DFT results

When the gas-phase dissociative ionization e⁻ + TiCl(OEt) → Ti(OEt)⁺ + Cl + 2 e⁻ is calculated with CCSD(T)//ωB97X-D3(BJ) (remark: not checked against measurements), the 0 K thermochemical threshold energy is 11.37 eV.

We ran rev-vdW-DF2 on an ordered monolayer of the thiol C2H6S (R-SH → RS* + ½ H2, R = ethyl) on clean Cu(100) (Γ = 4.51 molecules nm⁻², 2/cell) (remark: this kind of calculation missed its lab check; without the metal adatoms that real thiolates bind) and found that its adlayer thickness from the outermost atom of the uncoated surface to that of the adsorbates, disregarding hydrogen is 3.7 Å.

When dissociative ionization of gas-phase CFCl2Br by electron impact to give CFClBr⁺ + Cl + 2e⁻ is calculated with B2GP-PLYP-D3(BJ)//ωB97X-D3(BJ) (remark: this method's mean absolute error is over its lab check's limit), the 0 K thermochemical threshold energy is 11.15 eV.

We ran LAK + Boltzmann transport with a constant relaxation time on LiPt2 (space group Fd-3m, cubic) (r2SCAN lattice parameters and atomic positions) (remark: the same calculation in r2SCAN missed its lab check on Hall coefficients for a constant mean free path) and found that its low-field Hall coefficient R0 at T = 295 K is 1.95 ×10⁻¹⁰ m³/C.

We ran harmonic transition-state theory on optB88-vdW//rev-vdW-DF2 on the reaction Ir(cod)* + O* → Ir* + cyclo[CH(O)CH2CH2CHCHCH2CH2CH]* on Ir(211) (cod: 1,5-cyclooctadiene) (remark: the same calculation in rev-vdW-DF2 missed its lab check on barriers; a much lower path may exist; only an estimate, as no saddle converged; further bonds break past the saddle) and found that its 200 °C forward rate constant per site at unit coverages, log10(k/s⁻¹) is -23.3, its 300 °C forward rate constant per site at unit coverages, log10(k/s⁻¹) is -17.0, its 400 °C forward rate constant per site at unit coverages, log10(k/s⁻¹) is -12.5 and its log10 kb (s⁻¹ per site, unit coverages) at 300 °C is -6.2.

When the gas-phase electron-impact dissociative ionization e + HfCl2(NH2)2 → HfCl2(NH2)⁺ + NH2 + 2e is calculated with PBE0-D3(BJ)//ωB97X-D3(BJ) (remark: not checked against measurements), the 0 K thermochemical threshold energy is 11.58 eV.

We ran ωB97M-V//r2SCAN+rVV10 on adsorption of SiCl4 on fluorinated wurtzite ZnO(0001) carrying 5.6 bridging F per square nanometre (coverage 0.92 per nm², reacted: split into SiCl3 (on F) and Cl (on Zn), 1 Si-Cl bond opened) (remark: not checked against measurements; the slab has an unscreened polarization field; other products may be lower) and found that its reaction energy for chemisorption from the gas, with reaction at the surface (negative = exothermic) is -2.30 eV.

When SiMe3Cl adsorbed on Ge(100)-(2×1), with one H on each dimer atom (molecular adsorbate, areal density 0.78 nm⁻²) is calculated with HSE06-D3//r2SCAN+rVV10 (remark: not checked against measurements), the adsorption energy (negative if bound) is -0.47 eV.

We ran B2GP-PLYP-D3(BJ)//ωB97X-D3(BJ) on BCl2(PH3)(g) dissociating to BCl2(g) and PH3(g) (remark: not checked against measurements) and found that its energy required to break the bond at T = 0 K is 0.87 eV.

We ran LDA on a 4-layer stack of InSe in AbbA BaaB AccA CaaC stacking (sites labeled bottom to top, uppercase for anions and lowercase for cations) (remark: not checked against measurements) and found that its in-plane lattice constant held at the single-layer value is 3.951 Å, its out-of-plane potential difference (top minus bottom, in vacuum) is -10.9 mV and its P_2D (out of plane, positive upward) is -0.097 pC/m.

When a regular Si-O bond near the interface of orthorhombic Hf0.5Zr0.5O2(100) on amorphous SiO2 (0.6 Å into the amorphous SiO2 from interface 1, total charge 0, reaction: among the atoms of Si-O + HF, a step that breaks Hf-O, Hf-O, Si-O, Si-F and O-H and forms Hf-O, Hf-O, Si-F, Si-O and O-H) is calculated with RPBE (remark: one path at one site in one model; may include a change elsewhere in the stack; not checked against measurements), the energy of the reaction-path starting point relative to the neutral site and HF at infinite separation is -0.32 eV and the final-state energy relative to the isolated neutral site and gas-phase HF is 1.37 eV.

We ran PBEsol on a 6-atom Au cluster on the bare m-HfO2(-111) surface (no chemical reaction with the support) (remark: the same calculation in r2SCAN+rVV10 missed its lab check; rests on an intact structure that is metastable against reacting with the surface; the flat form isn't level) and found that its energy of the heaped or upright form less the flat-lying form is -0.23 eV.

When an O atom (bonded to 2 In and 1 Ga; 2.60 Å from the defect) at an O vacancy holding one H (charge +1; as H on metal; the missing O was bonded to 2 Ga and 1 Zn; nearest metals Ga at 1.8 Å, Zn at 2.0 Å, Ga at 2.8 Å, Zn at 3.2 Å and In at 3.3 Å) in amorphous InGaZnO4 is calculated with r2SCAN (remark: not checked against measurements; a learned potential made the glass; without the cell's charged background, about 0.2 eV higher per unit of positive charge; with the core hole its sign may differ), the initial-state chemical shift of the O 1s binding energy from its mean in the defect-free film is 0.55 eV and the initial-state ΔBE(O 1s) vs. the same atom without the defect is 0.38 eV.

When CrP2 (chromium diphosphide) (space group C2/m, monoclinic) (crystal structure from r²SCAN, cell edges b, c, a in order of increasing length) is calculated with HSE06 + Boltzmann transport with a constant mean free path (remark: the same calculation in r2SCAN missed its lab check; a component's sign depends on the scattering that is assumed; so anisotropic that a polycrystal's value can lie far from the mean), the direction-averaged initial slope dρ_H/dB of the ordinary Hall resistivity at 295 K (negative if electron-like) is 1.51 ×10⁻¹⁰ m³/C.

We ran r2SCAN on Ba at the Si position (BaSi) in beta-carborundum (net charge: +2, number of unpaired electrons: 4) and found that its Ba off-centering distance d_off is 0.00 Å.

When a Ga atom (neighbours O at 1.86, 1.97, 1.99 and 1.99 Å; H at 1.62 Å; nearest metal Ga at 2.69 Å; 1.62 Å from the defect) at an O vacancy holding one H (charge -1; as H on metal; the missing O was bonded to 3 Ga; nearest metals Ga at 1.8 Å, Ga at 2.4 Å, Ga at 2.5 Å, Ga at 2.6 Å and Zn at 3.0 Å) in gallium zinc oxide (amorphous, 2 Ga per 1 Zn) is calculated with r2SCAN ΔSCF (remark: not checked against measurements; a learned potential made the glass; metals trap two of the electrons, and in HSE06 such forms are almost never as stable as charge +1; without the cell's charged background, about 0.2 eV higher per unit of positive charge), the Ga 2p core-level binding energy shift relative to the Ga average in the defect-free film is -0.83 eV.